Computed values

Q: What does rev-vdW-DF2 give for the band of the Si-O stretch of OH bonded to Si (one mode per cell) at the reacting site after the step Hf-O-H* + Ti(OMe)4 → Hf-O-Ti(OMe)3* + MeOH (earlier: HfCl4 binds at O-H and loses Cl as HCl, then H2O replaces the grafted group's Cl with OH, releasing HCl (three times)) on α-cristobalite SiO2(101) with a single-silanol density of 4.9 nm⁻² (in-plane cell area of 1.6 nm²) (remark: the product may have lower forms)?
A: The mean length of the stretching bonds is 1.629 Å.

Task: estimate the HISS result for V_Ga close to the interface of amorphous Al2O3 deposited on amorphous InGaZnO4 (z = 2.2 Å into amorphous InGaZnO4, with z = 0 at interface 1) (remark: one site in one model; an unsure charge correction; the same calculation in HSE06 missed its lab check).
Answer: transition level above valence band of amorphous InGaZnO4 (-1/-3) 2.39 eV

Task: estimate the r²SCAN on HSE06 geometries result for Mg_Si-Ge_Si in beta-silicon nitride (charge -1, spin 1/2, about Cs symmetry, nucleus: Si with 4 N at 1.73 to 1.74 Å, 3.31 Å from the atom with the most spin, mean of 2 alike) (remark: the isotropic part lacks core polarization).
Answer: isotropic ²⁹Si hyperfine coupling a 3.69 MHz and axial ²⁹Si hyperfine coupling b (A∥ = a + 2b) -0.58 MHz

Q: What does r²SCAN+rVV10 give for (001)-oriented polar orthorhombic Hf0.5Zr0.5O2 (space group Pca2_1) between short-circuited (110)-oriented molybdenum electrodes (film 8 cation planes thick, ordered alloying, bcc Mo at the film's in-plane lattice constant, sharp monodomain, cubic fluorite reference for P, P oriented bottom to top, one O interstitial between cation planes 2 and 3 (bottom-up count), one per 79 Å², neutral supercell, planes counted from the interface at the tail of the polarization) (remark: not checked against measurements)?
A: The density of states at the Fermi level in cation plane 1 is 0.099 per eV per cation, the density of states at the Fermi level in cation plane 2 is 0.0063 per eV per cation, the density of states at the Fermi level in cation plane 3 is 0.00050 per eV per cation, the density of states at the Fermi level in cation plane 4 is 7.2e-05 per eV per cation, the density of states at the Fermi level in cation plane 5 is 5.8e-05 per eV per cation and the density of states at the Fermi level in cation plane 6 is 0.00071 per eV per cation.

Q: What does HSE06 give for V_In-Al_Zn in InGaZnO4 (IGZO) (P2/m) (cations ordered, In site, first shell of 6 O with mean distance 2.19 Å, m_tot = 1 μB at q = -1 and 0 μB at q = -2) (remark: from an extrapolated curve; such barriers missed their lab check, and real ones can be far lower)?
A: The Marcus capture barrier (electron capture at charge -1) is 0.08 eV, the classical capture barrier from the configuration-coordinate curves (hole capture at charge -2) is 0.02 eV and the Marcus capture barrier (hole capture at charge -2) is 0.01 eV.

Task: estimate the optB88-vdW//rev-vdW-DF2 result for N(CH3)2* → CH3NCH2* + H* on the Al-terminated NiAl(100) surface (remark: not checked against measurements).
Answer: reaction energy (each species adsorbed separately) -0.57 eV

Q: What does LDA give for layered hexagonal (held flat) GaN with Be on 4.17% of the cation sites and Si on 4.17% of the cation sites (stress-free, one quasi-random Ga44Be2Si2N48 cell) (remark: not checked against measurements)?
A: The energy relative to the wurtzite phase is 477.6 meV per formula unit.

Task: estimate the LAK on r²SCAN geometries result for a Ga atom (neighbours O at 1.84, 1.87 and 1.89 Å; nearest metal Zn at 2.57 Å; 2.09 Å from the defect) with the most spin in its sphere at an O vacancy (charge +1; the missing O was bonded to 2 Ga and 1 Zn; nearest metals Zn at 1.4 Å, Ga at 2.1 Å, Ga at 2.5 Å, Ga at 2.7 Å and Ga at 3.3 Å) in amorphous Ga-Zn mixed oxide with a molar Ga-to-Zn ratio of 1:2 (remark: not checked against measurements; a learned potential made the glass; the isotropic part lacks core polarization; this form is never the stable one in HSE06).
Answer: isotropic ⁶⁹Ga hyperfine coupling 1957 MHz, principal ⁶⁹Ga hyperfine value (smallest in size) 1875 MHz, principal ⁶⁹Ga hyperfine value (middle in size) 1875 MHz and principal ⁶⁹Ga hyperfine value (largest in size) 2120 MHz

Task: estimate the r²SCAN+rVV10 result for C2H6 adsorbed on Si(111), with one Cl on each top Si atom (coverage 0.87 per nm², intact).
Answer: deformation energy of the surface 0.00 eV, deformation energy of the adsorbate 0.00 eV, interaction energy of the deformed adsorbate and surface -0.16 eV and nonlocal dispersion term of the adsorption energy -0.12 eV

Q: What does LDA give for w-Zn0.67Mg0.33O with 4.17% Ga and 2.08% compensating vacancies on the cation sublattice (unstressed, disorder represented by a single Zn29Mg16Ga2O48 quasirandom cell) (remark: the same calculation in r2SCAN+rVV10 missed its lab check)?
A: The optical permittivity perpendicular to c is 3.95 and the optical permittivity along c is 4.02.

Q: What does HISS give for an O vacancy near the interface of Al2O3 on As-terminated GaAs(001) (2.5 Å into the amorphous Al2O3 from interface 1, the upper As-terminated (001) face of GaAs against Al2O3, at a site bonded to 3 Al) (remark: one site in one model; one charge is only metastable; a lower structure may be missing; the same calculation in HSE06 missed its lab check)?
A: The transition level above valence band of GaAs (+2/+1) is -0.21 eV and the transition level above valence band of GaAs (+2/0) is -0.39 eV.

Task: estimate the r²SCAN+rVV10 result for AlN (wurtzite), Zn content 16.7% and Ti content 16.7% of cation sites ((0001) film, 0% biaxial strain, one Al32Zn8Ti8N48 SQS, lowest-barrier unconstrained switching path found, 48 f.u.) (remark: not checked against measurements).
Answer: switching barrier 91.1 meV per formula unit

Task: estimate the harmonic transition-state theory on rev-vdW-DF2 result for the reaction Ru(CH3)Cp(CO)2* → Ru(CH3)(CO)2* + (Cp)* on Ru(0001) precovered with 6.3 CH3 per nm² (1.59 nm² cell) (remark: this method missed its lab check on clean surfaces' barriers; the layer rearranges into a higher form than its reference, and a lower one may exist; the search may have missed a lower arrangement of the layer; a lower path may have been missed; only an estimate, as no saddle converged; may be too fast, as any rise to the separated fragments isn't counted).
Answer: log10 of the forward rate constant in s⁻¹ (200 °C) -6.0, log10 of the forward rate constant in s⁻¹ (300 °C) -2.5, log10 of the forward rate constant in s⁻¹ (400 °C) 0.0 and log10 of the reaction probability per collision from the gas (300 °C, if the layer doesn't block it) -12.0

Task: estimate the r2SCAN result for the F-43m phase of AlP with Zn-for-Al substitution at 6.25% of the Al positions (doping level 1.5×10²¹ cm⁻³) (periodic dopants in the neutral charge state, lattice vectors of the r2SCAN-relaxed undoped host, spin-orbit effects omitted) (remark: not checked against measurements).
Answer: Fermi level below the valence band edge (undoped host with as many holes in jellium) 0.206 eV

Q: What does r²SCAN with a full core hole give for an O atom (neighbours Zn at 1.92 Å (which has 4 O), Zn at 1.98 Å (4 O), Zn at 2.01 Å (4 O), In at 2.25 Å (5 O)) in amorphous In-Zn oxide (In:Zn = 1:5) (defect-free, quenched sample 1, 1 eV broadening, energy scale calibrated to ZnO's measured peak) (remark: not checked against measurements; a learned potential made the glass)?
A: The peak cross-section of the O K-edge absorption (1st of 2 peaks) is 0.87 Mb and the peak cross-section of the O K-edge absorption (2nd of 2 peaks) is 0.88 Mb.

Q: What does r2SCAN give for a Zn atom (bonded to 3 O and 1 H; to 3 O without the defect; 1.73 Å from the defect) at an O vacancy with one H 2.3 Å away (charge -1; as H on metal; the missing O was bonded to 1 In, 1 Ga and 1 Zn; the metals nearest to the vacant site are Ga at 1.6 Å, In at 1.8 Å, Zn at 2.6 Å, Zn at 2.9 Å and Ga at 3.4 Å) in amorphous In-Ga-Zn oxide (In:Ga:Zn = 2:1:1) (remark: such values missed their lab check; a learned potential made the glass; metals trap two of the electrons, and in HSE06 such forms are almost never as stable as charge +1)?
A: The quadrupole coupling C_Q of ⁶⁷Zn is -21.0 MHz and the field-gradient asymmetry η is 0.58.

Task: estimate the CCSD(T)//ωB97X-D3(BJ) result for gaseous Pd(O2CH)2 (name: bis(formato)palladium) (remark: not checked against measurements).
Answer: vertical ionization energy 10.20 eV, adiabatic ionization energy 10.12 eV, vertical electron affinity 1.35 eV, adiabatic electron affinity 2.40 eV and anion vertical detachment energy 3.78 eV

Q: What does r²SCAN with semicore states give for a Zn atom (bonded to 4 O at 1.92 to 2.07 Å) in non-crystalline In–Ga–Zn oxide with [In]:[Ga]:[Zn] = 3:2:1 (melt-quench model no. 5, without defects) (remark: such values missed their lab check; a learned potential made the glass)?
A: The quadrupole coupling C_Q of ⁶⁷Zn is 24.0 MHz.

Q: What does ωB97M-V/C-PCM//B3LYP-D4 give for the aqueous oxidation of the Ge-Ge bond of GeH3-GeH3 (a cluster model of germanium) by peracetic acid (3 further explicit waters, etchant at 1 mol/L, one-step oxidation) (remark: this method missed its lab check; probably too high, as this functional overestimates saddles with a long O-O bond)?
A: The Gibbs energy of the transition state relative to the separated reactants (2 Ge-O bonds form, Ge-Ge breaks, O-O breaks and H transfer, 25 °C) is 164.0 kJ/mol.

Q: What does LDA give for an uncharged 180° domain wall in an SnS-type monolayer of Sn2STe (Sn and S above, Sn and Te below) (started on a row with a lower metal, two walls per 10 cells) (remark: not checked against measurements; the wall may be at a saddle, and functionals differ widely)?
A: The wall energy (negative if stripes are preferred) is 27.87 meV/Å, the wall width (from the steepest gradient between rows) is 5.0 Å and the peak polar displacement between the walls as a share of the uniform layer's is 0.99.

Task: estimate the r2SCAN result for the Au_Zr defect in monoclinic zirconia (total magnetic moment 1 μB for q = +2 and 0 μB for q = +1, metastable configuration at q = +1) (remark: one charge would lose its carrier to a band).
Answer: mass-weighted displacement ΔQ between the charge states (+2/+1) 1.97 amu^½ Å and largest displacement of an atom between the charge states (+2/+1) 0.16 Å

Q: What does r2SCAN give for a Ga atom (bonded to 4 O; 3.68 Å from the defect) at an O vacancy holding one H (charge -1; as H on metal; the missing O was bonded to 3 In; nearest metals In at 1.8 Å, In at 2.3 Å, In at 2.5 Å, Zn at 2.9 Å and Ga at 3.0 Å) in amorphous In-Ga-Zn oxide (In:Ga:Zn = 2:3:1) (remark: not checked against measurements; a learned potential made the glass; metals trap two of the electrons, and in HSE06 such forms are almost never as stable as charge +1; without the cell's charged background, about 0.2 eV higher per unit of positive charge; with the core hole its sign may differ)?
A: The initial-state Ga 1s binding-energy shift (relative to its element's mean in the defect-free film) is -0.09 eV and the initial-state Ga 1s binding-energy shift (relative to the same atom without the defect) is -0.04 eV.

Task: estimate the r2SCAN result for the Sb_Zn defect in ZnTe (zinc telluride) (charge-state-specific ground-state geometry) (remark: not checked against measurements).
Answer: transition level above valence band (+1/0) 1.10 eV, pressure coefficient of the transition level's height above the valence band (+1/0) -34 meV/GPa and pressure coefficient of the transition level's depth below the conduction band (+1/0) 135 meV/GPa

Q: What does r²SCAN molecular dynamics give for the recoil ejection of HfCl from the surface of chlorinated monoclinic HfO2(-111), with 2.3 terminal Cl and 6.9 bridging Cl per nm² (kick along the outward normal to the group HfCl as a whole, which has 5 Hf-O and 1 Hf-Cl bonds to the surface and whose Hf lies 2.30 Å below the highest atom, 1.31 nm² cell at 0 K, one trajectory after a recoil of 22.82 eV, the departing fragment being the kicked atoms with any ligands that hung on them, less any that have broken away)?
A: The kinetic energy of the departing fragment along the normal (at 13.02 fs) is 21.29 eV, the kinetic energy of the departing fragment along the normal (at 23.43 fs) is 19.01 eV, the kinetic energy of the departing fragment along the normal (at 36.77 fs) is 15.82 eV, the kinetic energy of the departing fragment along the normal (at 51.66 fs) is 12.15 eV, the kinetic energy of the departing fragment along the normal (at 67.17 fs) is 8.73 eV and the kinetic energy of the departing fragment along the normal (at 85.72 fs) is 5.72 eV.

Task: estimate the r2SCAN result for an SnS-type monolayer of SnGeSeTe (Ge and Te above, Sn and Se below) (relaxed from a polar start) (remark: not checked against measurements).
Answer: valence band maximum relative to the vacuum above -4.657 eV and conduction band minimum relative to the vacuum above -3.550 eV

Q: What does HISS give for the Zn_Ga defect in β-gallium oxide (C2/m) (4-fold O-coordinated Ga site, mean distance 1.84 Å, total magnetic moment 1 μB for q = 0 and 0 μB for q = -1, metastable configuration for q = -1) (remark: such values missed their lab check)?
A: The vertical emission energy if radiative (electron capture at charge 0) is 2.24 eV and the vertical photoionization energy (electron release from charge -1) is 5.08 eV.

Task: estimate the PBEsol on HSE06 geometries result for Hf on La's site next to Sr on La's site in hexagonal La2O3 (P-3m1) (charge +1, spin 1/2, about C1 symmetry, nucleus: La with 7 O at 2.33 to 2.75 Å, 2.66 Å from the atom with the most spin) (remark: a lower, rearranged state exists; the isotropic part lacks core polarization).
Answer: isotropic ¹³⁹La hyperfine coupling a -5.50 MHz and axial ¹³⁹La hyperfine coupling b (A∥ = a + 2b) 17.4 MHz

Q: What does HSE06 on r²SCAN geometries give for a Ga atom (bonded to 4 O; 3.16 Å from the defect) at an O vacancy holding one H (charge +1; as H on metal; the missing O was bonded to 2 Ga and 1 Zn; nearest metals Ga at 1.5 Å, Ga at 2.1 Å, Zn at 2.3 Å, Ga at 3.3 Å and Ga at 3.4 Å) in amorphous Ga-Zn oxide (Ga:Zn = 1:1) (remark: such values missed their lab check; a learned potential made the glass)?
A: The quadrupole coupling C_Q of ⁷¹Ga is 17.1 MHz.

Task: estimate the rev-vdW-DF2 result for an ordered monolayer of C6H6O (R-OH → RO* + H*, R = phenyl, H* on a surface anion) on unfunctionalized GaN(10-10) (grafting density 2.43 molecules/nm², 2 per simulation cell) (remark: this kind of calculation missed its lab check).
Answer: monolayer thickness (from the uncoated surface's top atom to the molecules', not counting H) 3.6 Å

Task: estimate the r2SCAN result for an O atom (bonded to 4 Zn; 3.19 Å from the defect) at interstitial H (charge +1; as a hydroxyl; nearest metals Zn at 2.3 Å, Zn at 2.3 Å, Zn at 2.5 Å, Zn at 2.6 Å and Zn at 2.6 Å) in amorphous Ga-Zn mixed oxide with a molar Ga-to-Zn ratio of 1:5 (remark: such values missed their lab check; a learned potential made the glass).
Answer: quadrupole coupling C_Q of ¹⁷O 2.85 MHz and field-gradient asymmetry η 0.71

Q: What does PW6B95-D3(BJ)//ωB97X-D3(BJ) give for the metathesis reaction W(CH3)6 + GeH4 → WH(CH3)5 + GeH3CH3 in the gas phase (remark: not checked against measurements)?
A: The activation enthalpy at 298 K (from separated reactants, singlet path) is 75.3 kJ/mol.

Task: estimate the binary-encounter-Bethe (BEB) theory on G0W0 levels//ωB97X-D3(BJ) result for gaseous BH2Br (name: bromoborane) (remark: not checked against measurements).
Answer: total electron-impact ionization cross section at 12 eV 0.180 Å², total electron-impact ionization cross section at 15 eV 1.13 Å², total electron-impact ionization cross section at 20 eV 2.91 Å², total electron-impact ionization cross section at 30 eV 5.21 Å², total electron-impact ionization cross section at 50 eV 6.77 Å² and total electron-impact ionization cross section at 70 eV 6.90 Å²